DFT results

Mg2NiAl3 [P6_3/mmc], neutral v_Al defect, relative to the pure elements, supercell of 36 atoms; HSE06 (remark: doubtful: it includes the strain energy of another functional's geometry); ΔEf 0.9 eV